Calculated properties

Crystal & Symmetry & Case & Functional & CBM depth below vacuum [eV] \\
\hline
Bi$_{2}$Sb$_{2}$SeTe$_{5}$ & - & ultrathin sheet & r2SCAN meta-GGA & 4.45 \\
Pt$_{3}$Mg$_{2}$O$_{8}$(0001) surface & No. 166 & 4.8 Å film & GGA-PBE & 2.66 \\